Calculated properties

At the PW91 level, tetragonal Cs2SrV4O12 (P4/mmm, no. 123) shows a hole conductivity effective mass (directional harmonic mean) of 2.857 mₑ.

According to r²SCAN, tetragonal HfZrSn2O8 (I-4, no. 82) (remark: doubtful) has a hole conductivity effective mass (directional harmonic mean) of 2.109 mₑ.

At the GGA-PBEsol level, Sr2Ca2As2O (Cmm2) (+1% biaxial strain in the (100) plane) shows a hole conductivity effective mass (directional harmonic mean) of 0.340 mₑ, an E_strained − E_unstrained of 1.603 meV atom⁻¹ and an average in-plane stress (tensile positive) of 1.094 GPa.

At the r²SCAN level, cubic BaSrHfTiO6 (F-43m, no. 216) (remark: doubtful) shows a hole conductivity effective mass (directional harmonic mean) of 1.214 mₑ.

According to r²SCAN, RuIn3 (P42/mnm) (-1.5% uniaxial strain along [001]) has a hole conductivity effective mass (directional harmonic mean) of 0.329 mₑ, an E_strained − E_unstrained of 1.337 meV atom⁻¹ and a σ (uniaxial, tension positive) of -1.192 GPa.

According to GGA-PBEsol, tetragonal ScGa2AlN4 (P-42m, no. 111) (-0.5% biaxial strain in the (001) plane) has a hole conductivity effective mass (directional harmonic mean) of 1.579 mₑ, an E_strained − E_unstrained of 0.406 meV atom⁻¹ and an average in-plane stress (tensile positive) of -1.042 GPa.

According to GGA-PBEsol, InGa2Al3As6 (Pm) has a hole conductivity effective mass (directional harmonic mean) of 0.158 mₑ.

According to mBJ, BaSrHf2O6 (Amm2) (+1% biaxial strain in the (001) plane) has a hole conductivity effective mass (directional harmonic mean) of 1.605 mₑ.

According to GGA-PBE, a two-dimensional crystal of ScFeCl6 (+2% biaxial strain in its plane) (remark: doubtful) has a hole conductivity effective mass (directional harmonic mean) of 5.249 mₑ.

According to GGA-PBE, cubic perovskite SrSnO3 (-2% uniaxial strain along [111]) has a hole conductivity effective mass (directional harmonic mean) of 1.019 mₑ, an E_strained − E_unstrained of 3.778 meV atom⁻¹ and a σ (uniaxial, tension positive) of -4.204 GPa.

At the GGA-PBE level, Cs2Pd2PtS4 (Fmmm) shows a hole conductivity effective mass (directional harmonic mean) of 3.591 mₑ.

At the GGA-PBE level, trigonal ScInN2 (P3m1, no. 156) (remark: doubtful) shows a hole conductivity effective mass (directional harmonic mean) of 0.613 mₑ.